| crystal | space group | case | theory | remark | surface formation energy [J m-2] | expt. |
|---|---|---|---|---|---|---|
| C54 titanium disilicide(100) surface | No. 70 | 3.6 Å film | LDA | doubtful: it includes the strain energy of another functional's geometry | 2.3 | - |
| columbium(001) surface | - | 4.9 Å film | GGA-PBEsol | - | 2.5 | Nb (Im-3m): mean surface energy 2.1 J/m² (high temperature, near melting point) |
| marcasite-type RuSb2 | Pnnm | (010) surface, 13.3 Å film | PET-MAD-S 1.6 (machine-learned potential) | - | 1.3 | - |
| zinc-blende InP | F-43m | (110) surface, 12.5 Å film | PET-OMat-S (machine-learned potential) | - | 0.6 | surface energy 0.86 J/m² ((110) face, fracture surface energy) |
| ordered Hf0.5Ti0.5Si2(001) surface | No. 13 | 6.1 Å film | GGA-PBE | - | 1.8 | - |
| intermetallic IrPt(010) surface | No. 59 | 9.6 Å film | GGA-PBEsol | - | 2.8 | - |
| trigonal Te | P3221 | (10-11) surface, 5.3 Å film | PET-OMat-S (machine-learned potential) | - | 0.2 | - |
| sodium aluminum silicide NaAlSi | No. 129 | (100)-oriented surface, 4.1 Å film | RPBE | doubtful: it includes the strain energy of another functional's geometry | 0.6 | - |
| ditantalum pentoxide(110) surface | No. 65 | 7.3 Å film | MACE-MPA-0 (machine-learned potential) | - | 0.6 | - |
| ordered NbAs0.5P0.5(100) surface | No. 44 | 10.0 Å film | LDA | - | 2.8 | - |
| B20 MnSi | P213 | (001) surface, 4.5 Å film | PET-OMat-S (machine-learned potential) | - | 2.0 | - |
| lanthanum copper silicide La2CuSi | No. 123 | (110)-oriented surface, 10.3 Å film | LDA | doubtful: it includes the strain energy of another functional's geometry | 0.9 | - |